Calculated properties

Calculations on ordered Mg₀.₅Cd₀.₅S [P4/mmm, No. 123] with r2SCAN yield a VRH shear modulus G of 45.55 GPa, a Young's modulus (Voigt–Reuss–Hill average) of 115.2 GPa, an elastic stiffness constant C11 of 143.3 GPa, an elastic stiffness constant C12 of 50.07 GPa and an elastic stiffness constant C13 of 51.44 GPa.
With EAM (force field), we obtain for AuPt₅ [P4/mmm, No. 123] a VRH shear modulus G of 47.47 GPa, a Young's modulus (Voigt–Reuss–Hill average) of 133.5 GPa, an elastic stiffness constant C11 of 338.7 GPa, an elastic stiffness constant C12 of 195.7 GPa, an elastic stiffness constant C13 of 209.4 GPa and an elastic stiffness constant C33 of 248.8 GPa.
Calculations on Al₆P₃AsSb₂ [P3m1, No. 156] (lattice fixed to that of Ga₆P₃AsSb₂) with r2SCAN yield a VRH shear modulus G of 42.69 GPa, a Young's modulus (Voigt–Reuss–Hill average) of 107.9 GPa, an elastic stiffness constant C11 of 139.7 GPa, an elastic stiffness constant C12 of 46.31 GPa and an elastic stiffness constant C13 of 39.78 GPa.
Calculations on LiCuSO4 [I-4] with vdW-DF yield a VRH shear modulus G of 13.69 GPa, a Young's modulus (Voigt–Reuss–Hill average) of 37.33 GPa, an elastic stiffness constant C11 of 56.70 GPa, an elastic stiffness constant C12 of 34.71 GPa and an elastic stiffness constant C13 of 42.71 GPa.
With PET-OMAD-S (machine-learned potential), we obtain for ordered WAl₀.₅In₀.₅Se₄ [Cm, No. 8] a VRH shear modulus G of 27.55 GPa, a Young's modulus (Voigt–Reuss–Hill average) of 71.58 GPa, a Poisson's ratio (Voigt–Reuss–Hill average) of 0.299, an aggregate compressional wave velocity V_P of 3.652 km s⁻¹, a shear sound speed (polycrystalline) of 1.956 km s⁻¹ and a θ_D from elastic constants of 232.4 K.
With SevenNet-0 (machine-learned potential), we obtain for Na₂CsSb [R3m, No. 160] a VRH shear modulus G of 6.34 GPa, a Young's modulus (Voigt–Reuss–Hill average) of 15.95 GPa, an elastic stiffness constant C11 of 25.09 GPa, an elastic stiffness constant C12 of 8.89 GPa, an elastic stiffness constant C13 of 4.82 GPa and an elastic stiffness constant C33 of 15.55 GPa.
With r2SCAN, we obtain for CdRh₆Ir [P4/mmm, No. 123] (lattice fixed to that of IrRh₆Zn) a VRH shear modulus G of 150.8 GPa, a Young's modulus (Voigt–Reuss–Hill average) of 389.6 GPa, an elastic stiffness constant C11 of 470.7 GPa, an elastic stiffness constant C12 of 235.4 GPa, an elastic stiffness constant C13 of 238.0 GPa and an elastic stiffness constant C33 of 444.6 GPa.
With PET-OMat-S (machine-learned potential), we obtain for Pt₃RuSr₂Si₄ [P4̄m2, No. 115] a VRH shear modulus G of 52.42 GPa, a Young's modulus (Voigt–Reuss–Hill average) of 136.5 GPa, an elastic stiffness constant C11 of 183.8 GPa, an elastic stiffness constant C12 of 86.04 GPa, an elastic stiffness constant C13 of 86.59 GPa and an elastic stiffness constant C33 of 152.9 GPa.